Computed values

compound & space group & case & theory & remark & result \\
\hline
wurtzite GaN & P6$_{3}$mc & Zr$_{\mathrm{i}}$ migration, path: the lowest for long-range travel within one plane, charge +2 & r²SCAN & a rival form or path lies close; a doubtful electronic state; it may have changed its form; not checked against measurements & E$_{m}$ at +2% biaxial (001) in-plane strain 1.619 eV \\
surface step TiF* + H* → Ti* + HF* over Al-terminated Al$_{3}$Ti(110) & - & - & rev-vdW-DF2 & this method missed its lab check; a lower minimum lies just before the saddle & E$_{TS}$ − E$_{IS}$, with the reactants adsorbed separately as the initial state 2.42 eV \\
clean wurtzite ZnO(10$\bar{1}$0) surface & - & reaction Zn(dmae)2* + 2 H* (on O) → Zn vacancy holding 2 H + Zn(dmae)2(g) (dmae = 2-dimethylaminoethoxide) at a top Zn atom (originally bonded to 3 O), 1.34 nm² surface cell & RPBE//r2SCAN+rVV10 & not checked against measurements; crowded by its periodic images & energy required for desorption of the etch product 1.49 eV \\
aqueous Si-Si bond oxidation reaction SiH$_{2}$F-SiH$_{3}$ + H$_{2}$O$_{2}$ (cluster model of silicon) & - & 3 extra explicit H2O, [etchant] = 1 M, multistep oxidation pathway & DLPNO-CCSD(T)/CBS//B3LYP-D4 plus ωB97M-V/SMD solvation & this method missed its lab check & largest free energy barrier at 25 °C measured from the reactants or any preceding minimum 97.9 kJ mol⁻¹; common logarithm of the transition-state theory (TST) rate per bond per second in 1 molar etchant at 25 °C -4.4 \\
adsorbate-free Ru(0001) & - & surface Ru atom (bonded to 9 Ru, and to 2 C and Cr of the adsorbate; 0.1 Å above the adsorbate-free surface's top heavy atom; one of 2 alike) beside reacted Cr(CO)6 (split into C4CrO4 (on Ru) and 2 × CO (on Ru)), areal coverage of 0.99 per square nanometer & RPBE ΔSCF on r2SCAN+rVV10 geometries & its lab check passed, but had no case like this; other products may be lower & Ru 3d5/2 binding energy (referenced to the Fermi level, calibrated to one measured line) 279.74 eV; Ru 3d5/2 BE shift from the substrate signal -0.25 eV \\
one Au atom on defect-free freestanding single-layer 1H-MoTe$_{2}$ & - & - & rev-vdW-DF2 on r2SCAN+rVV10 geometries & not checked against measurements & penetration barrier through the sheet from the landing site 2.25 eV \\
bimolecular surface reaction of N(CH$_{3}$)$_{2}$ and NH$_{3}$ adsorbates to HN(CH$_{3}$)$_{2}$ and NH$_{2}$ adsorbates on the (110) face of tungsten & - & - & harmonic transition-state theory on RPBE//rev-vdW-DF2 & - & log10 of the forward reaction rate per site in s⁻¹ at unit coverages and 200 °C 5.7; log10 of the forward reaction rate per site in s⁻¹ at unit coverages and 300 °C 6.8; log10 of the forward reaction rate per site in s⁻¹ at unit coverages and 400 °C 7.6; log10(k$_{rev}$/s⁻¹) at 300 °C, per site at unit coverages 6.0 \\
3C-SiC & - & carbon monovacancy (V_C), charge +2, defect conc. 1E20 cm-3, w/o free-carrier scattering & HSE06 (partly with r2SCAN force constants) + T-matrix and Boltzmann transport & the same calculation in r2SCAN missed its lab check on dopants that give free carriers; the defect's scattering is probably a little low; from a small supercell, whose images affect the defect strongly; a lower structure may have been missed; this charge state may not be the stable one & mean phonon relaxation rate due to defect scattering at 2 THz 0.36 ns⁻¹; mean phonon relaxation rate due to defect scattering at 3 THz 2.4 ns⁻¹; mean phonon relaxation rate due to defect scattering at 4 THz 14 ns⁻¹; mean phonon relaxation rate due to defect scattering at 6 THz 320 ns⁻¹; mean phonon relaxation rate due to defect scattering at 8 THz 110 ns⁻¹; mean phonon relaxation rate due to defect scattering at 12 THz 96 ns⁻¹ \\
hydrogenated amorphous silicon carbonitride (SiCN:H) with 21% H (modelled as Si46N32C26H28) & - & reaction Si-H + HF → Si-F + H2 of one molecule with one Si-H bond, at one 1.49 Å bond picked as typical, with the attacked Si bonded to H at 1.49, N at 1.80, C at 1.88 and C at 1.96 Å, and the leaving H to 1 Si & PBE0-D3(BJ) on r2SCAN+rVV10 geometries & the glass is a bond-switching model; this glass's gap and easiest reactions may be those of defects & theoretical band gap E$_{g}$ at Γ of the pristine host (no molecule present) 3.17 eV; theoretical zone-center band gap of the supercell with the intact molecule next to the reaction site 3.06 eV; theoretical E$_{LUMO}$ − E$_{HOMO}$ at Γ for the TS cell 2.89 eV; theoretical supercell band gap at Γ in the product state 3.18 eV \\
amorphous HfO$_{2}$ surface with an F coverage of 6.7 nm⁻² & - & etch step *HfF4 + *O + HF(g) + H2O(g) → *HfF4-F + *O-H + H2O(g) (HF splitting its H-F bond over HfF4 and O, with H2O as the proton's relay), starting geometry around one Hf atom: Hf-O bonds of 1.96, 2.03, 2.03 Å, Hf-F bonds of 2.16, 2.18, 2.25, 2.43 Å, in a cell of 1.19 nm² & ωB97M-V//r2SCAN+rVV10 & not checked against measurements; a barrierless path may exist; a higher saddle may lie on the way; one patch of a glass that a learned potential made; one site of one small amorphous model; the saddle covers only a later part of the step; the surface is metastable, as it has a lower form & E$_{a}$ from the adsorbed state 0.34 eV; apparent activation barrier relative to the separated reactants -1.54 eV \\
N_ad on free-standing ML h-BN & - & - & dielectric-dependent range-separated hybrid r2SCAN & - & most positive stable charge state 1 e; lowest thermodynamically stable charge state -1 e \\
the reaction HF* → F* + H* on Rh(111) precovered with 13.9 F per nm² & - & 1.01 nm² cell & rev-vdW-DF2 & - & F-H separation at the saddle point for the dissociating bond 1.63 Å; ν$_{imag}$ of the transition state (magnitude, slab frozen) 167 cm⁻¹; Q$_{ads}$^TS (Bader, net) -0.31 e; E$_{ZPE}$(TS) − E$_{ZPE}$(IS) -0.13 eV \\
the reaction MoCl5(g) → Mo(s) + 5/2 Cl2(g) & - & - & ωB97M-V with measured sublimation enthalpies & this method missed its lab check & Δ$_{r}$H(298 K) 3.72 eV \\
pair of neutral Na and Kr atoms in vacuum & - & energetically lowest electronic state obtained & scalar-relativistic r2SCAN & - & highest occupied molecular orbital (HOMO) energy at r = 0.5 Å -2.60 eV; highest occupied molecular orbital (HOMO) energy at r = 0.6 Å -1.57 eV; highest occupied molecular orbital (HOMO) energy at r = 0.7 Å -2.21 eV; highest occupied molecular orbital (HOMO) energy at r = 0.8 Å -2.43 eV; highest occupied molecular orbital (HOMO) energy at r = 0.9 Å -2.52 eV; highest occupied molecular orbital (HOMO) energy at r = 1 Å -2.58 eV \\
amorphous In-Ga-Zn-O (In:Ga:Zn = 2:1:2) & - & O atom (of a hydroxyl; neighbours Zn at 1.92 Å (which has 4 O), In at 2.18 Å (5 O); H at 0.990 Å; 0.99 Å from the defect) at interstitial H (charge +1; as a hydroxyl; nearest metals Zn at 2.4 Å, In at 2.5 Å, Ga at 2.5 Å, Ga at 2.5 Å and Zn at 2.6 Å) & HSE06 on r2SCAN geometries & such values missed their lab check; a learned potential made the glass & ¹⁷O quadrupole coupling constant (C_Q) -5.04 MHz; EFG asymmetry parameter η 0.31 \\
rearranged model of amorphous SiO$_{2}$ with OH termination in which chlorine replaces 2.8 OH groups per square nanometer & - & reaction OH(surface) + 1/2 Cl2(g) → Cl(surface) + 1/2 O2(g) + 1/2 H2(g), 1.45 nm² surface cell & HSE06//r2SCAN+rVV10 & not checked against measurements; a rebuilt layer, which a real surface needn't reach; one patch of a glass that a learned potential made & average ΔE of reaction over the coverage range from zero to the present coverage 1.84 eV \\
nickel silicide (NiSi) & Pnma & Pt on the Ni site (PtNi), structure type: MnP, supercell size: 96 sites & r²SCAN & - & net Bader charge of platinum -1.63 e; shortest platinum-silicon distance 2.36 Å; number of nearest neighbors of the Pt atom 8; V$_{rel}$ 7.1 Å³; minimum elastic dipole eigenvalue P$_{min}$ 7.5 eV; intermediate eigenvalue of the elastic dipole tensor 7.9 eV \\
Co(CO)$_{3}$(NO)* → Co(CO)$_{3}$* + NO* on Si-terminated CoSi$_{2}$(111) & - & - & harmonic transition-state theory on rev-vdW-DF2 & this method missed its lab check on barriers; the path may rise further; only an estimate, as no saddle converged & log10(k$_{f}$/s⁻¹) at 200 °C 7.4; log10(k$_{f}$/s⁻¹) at 300 °C 8.2; log10(k$_{f}$/s⁻¹) at 400 °C 8.7; log10(k$_{rev}$/s⁻¹) at 300 °C, per site at unit coverages -2.0; log10 γ at 300 °C, γ = reaction probability per gas-surface collision -5.5 \\
a free-standing (100) film of 2 cation layers cut from polar orthorhombic (Pca21) Hf0.5Zr0.5O2 & - & polar axis c, Hf and Zr in alternate planes, with 2 H2O taken up on each face per 26 Å² cell & LDA on r2SCAN+rVV10 geometries & the same calculation in r2SCAN+rVV10 missed its lab check & E$_{surf}$ (mean of both faces, relative to the crystal and free H2O at 0 K) -0.48 J m-2 \\
L10 PtZn & - & monocrystalline with (111) top facet, current flow in the plane of that facet and normal to [1$\bar{1}$0], zero surface specularity & r2SCAN + a Boltzmann size-effect model & not checked against measurements; its bulk resistivity comes from a calculation that missed its lab check & thin-film resistivity at 295 K and 5 nm thickness 9.07 μΩ-cm; thin-film resistivity at 295 K and 10 nm thickness 6.33 μΩ-cm; thin-film resistivity at 295 K and 20 nm thickness 4.70 μΩ-cm \\
pair of neutral S and Fe atoms in vacuum & - & lowest state identified, spin-unrestricted SCF & scalar-relativistic ωB97M-V & unlike r2SCAN's & 2M_S at R = 1.3 Å 2; 2M_S at R = 1.4 Å 2 \\
aqueous cleavage of the Si-Si bond of SiH(OH)-SiH2 in the ring SiH(OH)(SiH2)4 (a cluster model of amorphous silicon) by HF2⁻ & - & associative pathway, 3 additional explicit waters, etchant concentration 1 mol/L & LC-ωPBE-D3(BJ)/SMD//B3LYP-D4 & this method missed its lab check & Gibbs free energy change from the separated reactants to the product complex at 25 °C -94.5 kJ mol⁻¹ \\
gaseous MoF3(NH2)⁻ & - & quartet, anion of: amidotrifluoromolybdenum & ωB97X-D3(BJ) & - & charge on the Mo atom from Hirshfeld population analysis (HPA) 0.51 e; algebraically smallest Hirshfeld charge of an individual fluorine atom -0.44 e; highest net charge on an individual fluorine atom from Hirshfeld population analysis -0.38 e; Hirshfeld fragment charge of the amide (NH2) ligand -0.24 e; Hirshfeld ρ$_{s}$(Mo) 2.64; lowest Hirshfeld atomic spin density among the F atoms 0.07 \\
reaction WOF$_{2}$(g) + e⁻ → WF$_{2}$(g) + O⁻(g) & - & - & CCSD(T)//ωB97X-D3(BJ) & not checked against measurements; a ground state's spin is unsure & minimum energy thermochemically required for the reaction at 0 K 6.13 eV \\